Computed values

compound; space group; case; method; remark; result
quaternary Heusler GaCoFeCr; -; -; DFT-r2SCAN; -; "near-Fermi-level density of states (DOS, window half-width ≈ 0.2 eV) 0.621 states/eV per atom; Fermi velocity averaged over the Fermi surface 2.784 10⁵ m/s; spin polarization around the Fermi energy -45.50 %; maximum site-projected spin moment 2.726 Bohr magnetons"
rhombohedral NbTiCSi; R3m, rhombohedral; on the lattice of HfNbCSi; revTPSS; -; "near-Fermi-level density of states (DOS, window half-width ≈ 0.2 eV) 0.765 states/eV per atom; Fermi velocity averaged over the Fermi surface 3.251 10⁵ m/s"
tetragonal Mn₂Mg₂N; P4/mmm, tetragonal; +1.5% uniaxial strain along [100]; DFT-PBE; not the ground state; "near-Fermi-level density of states (DOS, window half-width ≈ 0.2 eV) 0.611 states/eV per atom; spin polarization around the Fermi energy -21.55 %; maximum site-projected spin moment 3.615 Bohr magnetons"
rhombohedral Ga₄PtRhLi₂; R3̄m, rhombohedral; +2% biaxial strain in the (0001) plane; optB88-vdW; -; near-Fermi-level density of states (DOS, window half-width ≈ 0.2 eV) 0.317 states/eV per atom
tetragonal Al₄Sr; I4/mmm, tetragonal; -; rev-vdW-DF2+U; -; near-Fermi-level density of states (DOS, window half-width ≈ 0.2 eV) 0.250 states/eV per atom
cubic ZnSn₃O₄; Pm3̄m, cubic; -; DFT-r2SCAN; -; near-Fermi-level density of states (DOS, window half-width ≈ 0.2 eV) 0.198 states/eV per atom
tetragonal Al₄NiPt₂Co; I4mm, tetragonal; +2% biaxial strain in the (001) plane; DFT (LDA); -; "near-Fermi-level density of states (DOS, window half-width ≈ 0.2 eV) 0.561 states/eV per atom; spin polarization around the Fermi energy -1.24 %; maximum site-projected spin moment 0.237 Bohr magnetons"
cubic AuCo₃; Pm3̄m, cubic; +4.5% uniaxial strain along [111]; DFT-PBE; -; "near-Fermi-level density of states (DOS, window half-width ≈ 0.2 eV) 1.030 states/eV per atom; Fermi velocity averaged over the Fermi surface 3.271 10⁵ m/s; spin polarization around the Fermi energy -73.02 %; maximum site-projected spin moment 1.773 Bohr magnetons"
rhombohedral VTiCSi; R3m, rhombohedral; on the lattice of ZrVCSi; AM05; -; "near-Fermi-level density of states (DOS, window half-width ≈ 0.2 eV) 0.941 states/eV per atom; Fermi velocity averaged over the Fermi surface 2.535 10⁵ m/s"
hexagonal RuMo; P6̄m2, hexagonal; at 2.5 GPa; DFT-r2SCAN; -; "near-Fermi-level density of states (DOS, window half-width ≈ 0.2 eV) 0.841 states/eV per atom; Fermi velocity averaged over the Fermi surface 5.338 10⁵ m/s"
WC-type niobium mononitride; -; -0.75% biaxial strain in the (11-20) plane; DFT-r2SCAN; -; near-Fermi-level density of states (DOS, window half-width ≈ 0.2 eV) 0.081 states/eV per atom
monoclinic Bi₂Sn₆AuNi; C2, monoclinic; -2.25% biaxial strain in the (010) plane; DFT-PBEsol; -; "near-Fermi-level density of states (DOS, window half-width ≈ 0.2 eV) 0.446 states/eV per atom; average of the two in-plane principal stresses (tension taken as positive) -2.812 GPa"
tetragonal NbTiSr₂O₆; P4/mmm, tetragonal; -2.4% biaxial strain in the (110) plane, other dimensions held; DFT-PBEsol; -; "near-Fermi-level density of states (DOS, window half-width ≈ 0.2 eV) 0.177 states/eV per atom; strain energy per atom 21.40 meV per atom; average of the two in-plane principal stresses (tension taken as positive) -11.79 GPa"
trigonal VReS₂Se₂; P3m1, trigonal; at 1.5 GPa; DFT (LDA); -; near-Fermi-level density of states (DOS, window half-width ≈ 0.2 eV) 0.893 states/eV per atom
FeSbS2Se2; P-6m2; -; LAK; not the ground state; "near-Fermi-level density of states (DOS, window half-width ≈ 0.2 eV) 0.676 states/eV per atom; spin polarization around the Fermi energy -30.01 %; maximum site-projected spin moment 3.274 Bohr magnetons"
orthorhombic VTa₂C₃; Immm, orthorhombic; -1.5% biaxial strain in the (100) plane; RPBE; -; near-Fermi-level density of states (DOS, window half-width ≈ 0.2 eV) 0.406 states/eV per atom